Computed values

At the HSE06 on r²SCAN+rVV10 geometries level, titanium-doped 2H-WS₂ (P63/mmc) at a doping level of 7.7×10²⁰ atoms/cm³ (4.17% W-site substitution) (periodically doped bulk layered solid, neutral dopants, cell held at the pristine r2SCAN+rVV10 size and shape, no spin-orbit interaction) (remark: not checked against measurements; the valence band edge is ill-defined) shows a calculated average energy of the dopant-induced band in the gap above E_v of 0.06 eV, a calculated energy of the in-gap impurity band bottom with respect to the valence band edge of -0.02 eV, a calculated top of the impurity band in the band gap, measured from the valence band maximum of 0.30 eV, a filling fraction of the dopant-induced band in the gap of 0.0 %, a fraction of the in-gap impurity band localized on Ti of 15 % and a weight of the in-gap impurity band on the neighbors of Ti of 12 %.
At the HSE06 on r²SCAN geometries level, MgZnO2 (Pmc21) with Hf on 6.25% of the Zn sites (1.3×10²¹ cm⁻³) (ordered alloy, periodic array of neutral dopants, at the undoped r2SCAN lattice, no spin-orbit coupling) (remark: not checked against measurements) shows a calculated average energy of the dopant-induced band in the gap above E_v of 3.52 eV, a calculated energy of the in-gap impurity band bottom with respect to the valence band edge of 3.12 eV, a calculated top of the impurity band in the band gap, measured from the valence band maximum of 3.62 eV, a filling fraction of the dopant-induced band in the gap of 100 %, a fraction of the in-gap impurity band localized on Hf of 3 % and a weight of the in-gap impurity band on the neighbors of Hf of 2 %.
At the TASK on r²SCAN+rVV10 geometries level, germanium-doped 2H-MoSe₂ (P63/mmc) at a doping level of 6.7×10²⁰ atoms/cm³ (2.08% Se-site substitution) (periodically doped bulk layered solid, neutral dopants, cell held at the pristine r2SCAN+rVV10 size and shape, no spin-orbit interaction) (remark: not checked against measurements) shows a calculated average energy of the dopant-induced band in the gap above E_v of 0.61 eV, a calculated energy of the in-gap impurity band bottom with respect to the valence band edge of 0.55 eV, a calculated top of the impurity band in the band gap, measured from the valence band maximum of 0.72 eV, a filling fraction of the dopant-induced band in the gap of 0.0 %, a fraction of the in-gap impurity band localized on Ge of 29 % and a weight of the in-gap impurity band on the neighbors of Ge of 28 %.
At the TASK on r²SCAN geometries level, R3m InGaZnO₄ with 25% of the Zn atoms replaced by Sb (3.1×10²¹ cm⁻³) (crystal whose Ga and Zn sit in distinct layers, charge-neutral dopants in a periodic supercell, lattice of the undoped host from r2SCAN, local symmetry 1, spin-orbit omitted) (remark: not checked against measurements; the host is distorted throughout the cell; another form is close in energy, and other methods may prefer it; its carriers are neither clearly free nor bound; the valence band edge is ill-defined) shows a calculated average energy of the dopant-induced band in the gap above E_v of 0.91 eV, a calculated energy of the in-gap impurity band bottom with respect to the valence band edge of 0.44 eV, a calculated top of the impurity band in the band gap, measured from the valence band maximum of 1.10 eV, a filling fraction of the dopant-induced band in the gap of 100 %, a fraction of the in-gap impurity band localized on Sb of 28 % and a weight of the in-gap impurity band on the neighbors of Sb of 56 %.